gaseous AsH2(OH)⁺, doublet, cation of: hydroxyarsine; ωB97X-D3(BJ); Hirshfeld charge q(As): 0.70 e; charge from Hirshfeld population analysis on each terminal H bound to the central As: 0.10 e; Hirshfeld charge of the hydroxo ligand: 0.09 e; Hirshfeld spin on As: 0.67; Hirshfeld spin population of each monatomic H ligand on the central As: 0.08; sum of Hirshfeld spin populations on O and H of the hydroxo ligand: 0.20
gaseous AsH2(OMe), name: methoxyarsine; ωB97X-D3(BJ); Hirshfeld charge q(As): 0.23 e; charge from Hirshfeld population analysis on each terminal H bound to the central As: -0.03 e; Hirshfeld (stockholder) charge of coordinated methoxide: -0.17 e